Within DFT-HSE06, F3K2Li (space group #15) (remark: doubtful: the cell and its end members may not have kept one structure) is found to have a mixing enthalpy with respect to Fm-3m KF and Fm-3m LiF of 114.1 meV per atom. ordered K0.5Li0.5F (space group #12) was studied in HSEsol (remark: doubtful: it includes the strain energy of another functional's geometry), where its mixing enthalpy with respect to Fm-3m KF and Fm-3m LiF equals 97.77 meV per atom.